tetragonal LaZrPd$_6$ (P4/mmm, #123); r2SCAN-L; average volume per atom 17.6 Å³ per atom
tetragonal CsAgF$_4$ (cesium tetrafluoroargentate(III)) (P4/mmm, #123); r²SCAN; average volume per atom 18.6 Å³ per atom
rhombohedral MgLa$_2$SiSe$_6$ (R$\bar{3}$, #148); LDA; average volume per atom 23.0 Å³ per atom
cubic SiCl$_4$ (silicon tetrachloride) (I$\bar{4}$3m, #217), external pressure of 0.5 GPa; r2SCAN+D4; average volume per atom 30.6 Å³ per atom